{"formula": "hydroxylated α-cristobalite SiO₂(101) (single silanols, 4.9 OH/nm²)", "case": "C atom (in C8H21HfO4; bonded to 3 H and C; C-C 1.52 Å; one of 2 alike) of reacted Hf(OEt)4 (turned into C8H21HfO4 (with H from the slab, on O)), adsorbed at an areal density of 0.61/nm²", "xc": "r²SCAN on r²SCAN+rVV10 geometries", "remark": "other products may be lower", "ground-state q_Bader(C) [e]": 0.02, "q_Bader(C) with the core hole (hole charge included) [e]": -1.10, "adsorbate Bader electron gain in the core-hole state (overstates charge transfer)": 0.04, "range (max − min) of C 1s shifts over like atoms in the initial-state approximation [eV]": 0.10}
{"formula": "(0001) face of ruthenium with 25% of its hcp hollows filled by oxygen in a 2×2 superstructure", "case": "C atom (in C7H9; bonded to 3 C, and to Ru of the surface) of the adsorbed product of the step Ru(EtCp)2 → Ru(EtCp)* + EtCp*, adsorbed at an areal density of 0.99/nm²", "xc": "r²SCAN on r²SCAN+rVV10 geometries", "remark": "the product may have lower forms", "ground-state q_Bader(C) [e]": -0.12, "q_Bader(C) with the core hole (hole charge included) [e]": -1.16, "adsorbate Bader electron gain in the core-hole state (overstates charge transfer)": 0.89}